NiZnP in F-43m by DFT (PBEsol) -> V/N 13.4 Å3/atom
TiHgSe2 in R3m by HSE06 hybrid DFT -> calculated E<sub>g</sub> 0.00 eV